{"formula": "Bi₂Ba₄O", "sg": "I4mm, tetragonal", "case": "Va_Bi, 2a site (0, 0, 0.53), most favorable growth conditions for the defect", "xc": "r²SCAN+rVV10 with HSE06 band edges", "formation energy with Fermi level at valence band top (charge +3) [eV]": -0.67, "formation energy with Fermi level at valence band top (charge +2) [eV]": -1.18, "formation energy with Fermi level at valence band top (charge +1) [eV]": -0.49, "formation energy with Fermi level at valence band top (charge 0) [eV]": 0.58}